[PBEsol on HSE06 geometries] InGaZnO4 (P2/m), Sn-on-In substitution complexed with a vacant In site, Ga and Zn ordered in rows, charge -1, spin 1/2, on the In site with 6 O at a mean 2.19 Å and the In site with 6 O at a mean 2.19 Å, about C1 symmetry, nucleus: Sn with 6 O at 1.98 to 2.19 Å, part of the defect, 5.31 Å from the atom with the most spin: ∫(ρ↑ − ρ↓) dV over the atom's Voronoi cell = 0.000 electrons
[HSE06 hybrid DFT] alpha-quartz SiO2 (P3221), migration of the Pd interstitial, path: the lowest for long-range travel along one line, charge +1 (remark: not checked against measurements): migration barrier Em = 0.30 eV